First-principles data

Nb2BiO7 (#7) | r²SCAN+rVV10 | V/N 13 A^3/atom
Ni3Co3Mo (#44) | r2SCAN meta-GGA | max. atomic moment 2.08 Bohr magnetons | net magnetization 1.03 T | Fermi-level spin polarization magnitude 45 % | min(E_non-FM) − E_FM 6 meV per magnetic atom